DFT results

Na$_{3}$BiSe$_{4}$ (No. 217), neutral Bi-site vacancy (V$_\text{Bi}$), cell size N$_{atoms}$ = 32
functional: WC
remark: doubtful
total magnetic moment per cell: 0.252 Bohr magnetons
largest local spin magnetic moment μ$_{spin}$: 0.018 Bohr magnetons

WMo3S5Se3 (Pm), Bi substituting for Se (next to 3 Mo), 1 in 6
functional: r²SCAN+D3(BJ)-ATM
remark: doubtful: the moment doesn't fit the electron count, so bands are partly filled on this k-mesh
total magnetic moment per cell: 0.877 Bohr magnetons
largest local spin magnetic moment μ$_{spin}$: 0.107 Bohr magnetons

SnSi$_{5}$C$_{6}$ (No. 156), N replacing C (N$_\text{C}$) (site 6 of 6), 16.7% N substitution
functional: LDA
remark: doubtful: the moment doesn't fit the electron count, so bands are partly filled on this k-mesh
total magnetic moment per cell: 0.571 Bohr magnetons
largest local spin magnetic moment μ$_{spin}$: 0.085 Bohr magnetons

Ga3PAs2 (Imm2), neutral P interstitial, 30-atom cell
functional: GGA-PBEsol
remark: doubtful
total magnetic moment per cell: 0.255 Bohr magnetons
largest local spin magnetic moment μ$_{spin}$: 0.030 Bohr magnetons

spinel ZnCr$_{2}$Se$_{4}$, neutral Zn-site vacancy (V$_\text{Zn}$), cell size N$_{atoms}$ = 28
functional: GGA-PBE
total magnetic moment per cell: 22 Bohr magnetons
largest local spin magnetic moment μ$_{spin}$: 2.925 Bohr magnetons

monoclinic NaOH, neutral interstitial F atom (F$_\text{i}$), cell size N$_{atoms}$ = 24
functional: LDA
remark: doubtful
total magnetic moment per cell: 0.000 Bohr magnetons
largest local spin magnetic moment μ$_{spin}$: 0.000 Bohr magnetons

Zr$_{2}$Sn$_{2}$S$_{7}$Se (No. 8), P replacing S (P$_\text{S}$) (site 5 of 5), 1 out of 14
functional: GGA-PBE
total magnetic moment per cell: 1 Bohr magnetons
largest local spin magnetic moment μ$_{spin}$: 0.401 Bohr magnetons

WMoS4 (P-3m1), neutral Mo vacancy, 48-atom cell
functional: PBE+D3(BJ)
remark: doubtful: the moment doesn't fit the electron count, so bands are partly filled on this k-mesh
total magnetic moment per cell: 1.768 Bohr magnetons
largest local spin magnetic moment μ$_{spin}$: 0.192 Bohr magnetons

ordered Ba$_{0.5}$Sr$_{0.5}$F$_{2}$ (No. 31), neutral F-site vacancy (V$_\text{F}$) (next to 3 Ba and 1 Sr), cell size N$_{atoms}$ = 24
functional: GGA-PBE
total magnetic moment per cell: 1 Bohr magnetons
largest local spin magnetic moment μ$_{spin}$: 0.035 Bohr magnetons

Ba$_{2}$HfZrO$_{6}$ (No. 123), As replacing O (As$_\text{O}$) (next to 2 Hf), 1 out of 18
functional: GGA-PBEsol
remark: doubtful
total magnetic moment per cell: 0.500 Bohr magnetons
largest local spin magnetic moment μ$_{spin}$: 0.162 Bohr magnetons

HfTi3O8 (C222), neutral Ti vacancy (site 1 of 2), 36-atom cell
functional: GGA-PBEsol
total magnetic moment per cell: 4 Bohr magnetons
largest local spin magnetic moment μ$_{spin}$: 0.731 Bohr magnetons

Ge3Si3N8 (P-6), Al substituting for Ge, 1 in 6
functional: GGA-PBEsol
remark: doubtful: the moment doesn't fit the electron count, so bands are partly filled on this k-mesh
total magnetic moment per cell: 0.772 Bohr magnetons
largest local spin magnetic moment μ$_{spin}$: 0.175 Bohr magnetons

Co3Sn2S2 (R-3m), Br substituting for S, 1 in 8
functional: GGA-PBE
total magnetic moment per cell: 5 Bohr magnetons
largest local spin magnetic moment μ$_{spin}$: 0.588 Bohr magnetons

MgCdZn$_{2}$O$_{4}$ (No. 6), N replacing O (N$_\text{O}$) (next to 1 Cd, 2 Mg and 1 Zn), 1 out of 16
functional: GGA-PBEsol
total magnetic moment per cell: 1 Bohr magnetons

Na2Mn2AsSb (P4mm), Pb substituting for As, 1 in 4
functional: LDA
remark: doubtful
total magnetic moment per cell: 0.187 Bohr magnetons
largest local spin magnetic moment μ$_{spin}$: 3.339 Bohr magnetons

SiO$_{2}$ (No. 1), Ga replacing Si (Ga$_\text{Si}$) (site 2 of 4), 1 out of 8
functional: revPBE
total magnetic moment per cell: 1 Bohr magnetons
largest local spin magnetic moment μ$_{spin}$: 0.132 Bohr magnetons

In$_{2}$Ga$_{2}$AlP$_{5}$ (No. 8), neutral interstitial Li atom (Li$_\text{i}$), cell size N$_{atoms}$ = 30
functional: RPBE
remark: doubtful
total magnetic moment per cell: 0.004 Bohr magnetons
largest local spin magnetic moment μ$_{spin}$: 0.000 Bohr magnetons

K$_{2}$PtH$_{6}$ (No. 225), neutral K-site vacancy (V$_\text{K}$), cell size N$_{atoms}$ = 36
functional: LDA
total magnetic moment per cell: 1 Bohr magnetons
largest local spin magnetic moment μ$_{spin}$: 0.022 Bohr magnetons

ordered Ge$_{2.5}$Si$_{0.5}$N$_{4}$ (No. 82), Bi replacing Ge (Bi$_\text{Ge}$) (site 2 of 2), 20% Bi substitution
functional: GGA-PBE
remark: doubtful
total magnetic moment per cell: 0.108 Bohr magnetons
largest local spin magnetic moment μ$_{spin}$: 0.016 Bohr magnetons

1T-HfSe$_{2}$, Nb replacing Hf (Nb$_\text{Hf}$), 1 out of 9
functional: LDA
remark: doubtful
total magnetic moment per cell: 0.092 Bohr magnetons
largest local spin magnetic moment μ$_{spin}$: 0.039 Bohr magnetons

GeSi5N8 (Pm), Sb substituting for Si (site 5 of 5), 20% Sb
functional: r²SCAN+D3(BJ)
total magnetic moment per cell: 0.998 Bohr magnetons
largest local spin magnetic moment μ$_{spin}$: 0.285 Bohr magnetons

ordered Cd$_{0.5}$Zn$_{0.5}$Te (No. 156), Mn replacing Zn (Mn$_\text{Zn}$), doped with 25% manganese and biaxially strained by +2% in the (0001) plane
functional: GGA-PBE
total magnetic moment per cell: 5 Bohr magnetons
largest local spin magnetic moment μ$_{spin}$: 4.144 Bohr magnetons

BN (P-6m2), neutral H interstitial, 36-atom cell
functional: PBE0
remark: doubtful
total magnetic moment per cell: 0.500 Bohr magnetons
largest local spin magnetic moment μ$_{spin}$: 0.050 Bohr magnetons

KLaTi$_{2}$O$_{6}$ (No. 123), neutral La-site vacancy (V$_\text{La}$), cell size N$_{atoms}$ = 40
functional: GGA-PBE
remark: doubtful: the moment doesn't fit the electron count, so bands are partly filled on this k-mesh
total magnetic moment per cell: 1.371 Bohr magnetons
largest local spin magnetic moment μ$_{spin}$: 0.099 Bohr magnetons